DFT results

Formula  System  Method  Remark  Result
bare TiN(100)  reaction RuCpEt(CO)2 → Ru(C5H5)(CO)2* + Et* (RuCpEt(CO)2 = dicarbonyl(cyclopentadienyl)(ethyl)ruthenium) at a full inhibitor layer of bis(dimethylamino)dimethylsilane (bound by SiMe2(NMe2)2 → SiC4H12N* + C2H6N*; 1.1 per nm²), less one molecule per cell,, 1.78 nm² cell  r²SCAN+rVV10  not checked against measurements  reaction energy from the separated reactants to the adsorbed products -2.00 eV
amorphous HfO2 with 6.7 OH per nm²  reaction [C7H8N]* + HfCl4 → Cl* + [C7H8N]HfCl3 at a full inhibitor layer of p-toluidine (bound by toluidine + OH* → C7H8N* + H2O; 4.2 per nm²), 1.19 nm² cell  optB88-vdW//r²SCAN+rVV10  not checked against measurements; one patch of a glass that a learned potential made  reaction energy from the separated reactants to the adsorbed products -0.23 eV; reaction energy including product desorption, relative to the separated reactants 0.74 eV
pristine Ru(0001)  reaction C5H7N2* + H2 → IMe + H* at a full inhibitor layer of 1,3-dimethylimidazol-2-ylidene (bound by IMe → C5H7N2* + ½ H2; 3.8 per nm²), 10 Pa gas pressure, 1.57 nm² cell  transition-state theory on r²SCAN+rVV10  this method missed its lab check on layers' densities and losses; a barrierless path may exist; the saddle may be that of another motion  activation energy for reaction out of the adsorbed state from the Arrhenius equation at 250 °C 0.40 eV; log10 of the frequency factor for reaction of the adsorbed molecule in s⁻¹ at 250 °C 10.1; log10 of the surface reaction rate constant relative to the adsorbed state, k in s⁻¹, T = 250 °C 6.2; log kb (base 10, backward reaction, s⁻¹) at 250 °C 6.7; log10 of the reactive sticking coefficient at 250 °C -10.7
OH-terminated amorphous SiO₂ (4.1 OH nm⁻²)  reaction Mo(CO)6 → Mo(CO)5* + CO at a full inhibitor layer of (dimethylamino)dimethyl(octyl)silane (bound by SiMe2(nOct)(NMe2) + H* → SiC10H23* + C2H7N; 2.8 per nm²), less one molecule per cell,, 10 Pa gas pressure, 1.45 nm² cell  transition-state theory on rev-vdW-DF2//r²SCAN+rVV10  not checked against measurements; one patch of a glass that a learned potential made; the reference layer relaxed to a lower form; the slab has a lower form; with estimated vibrations  lg(r_net / s⁻¹) per site, competing pathways excluded, T = 150 °C -14.9; lg(r_net / s⁻¹) per site, competing pathways excluded, T = 250 °C -12.2; lg(r_net / s⁻¹) per site, competing pathways excluded, T = 350 °C -10.3